First-principles data

magnesium aluminate spinel (space group Fd3̄m) | r²SCAN-L | reflectance at 589 nm: 6.976 % | RI at 589 nm: 1.718 | k (589 nm): 0.000 | RI at 193 nm: 1.963 | k (193 nm): 0.167 [experiment: refractive index 1.72 (mean index)]